Simulation summary

ZnSe (space group F-43m), 90° Shockley partial, Burgers vector 1/6⟨112⟩, line along ⟨110⟩, glide plane (111), core structure: glide set, unreconstructed, dipole array with cores 19 Å apart | r²SCAN (remark: the same calculation in HSE06 missed its lab check) | HOMO position above bulk Ev, both cores considered, bulk bandgap 1.88 eV: 1.35 eV | energy of the lowest empty state with respect to the top of the bulk valence band, taken over both cores, at a bulk energy gap of 1.88 eV: 1.60 eV
ZnO (space group P6_3mc), mixed threading dislocation, Burgers vector 1/3⟨11-23⟩, line along [0001], glide plane (1-100), lowest core structure found, dipole array with cores 17 Å apart | r²SCAN (remark: the same calculation in HSE06 missed its lab check) | HOMO position above bulk Ev, both cores considered, bulk bandgap 1.26 eV: 0.11 eV | energy of the lowest empty state with respect to the top of the bulk valence band, taken over both cores, at a bulk energy gap of 1.26 eV: 1.19 eV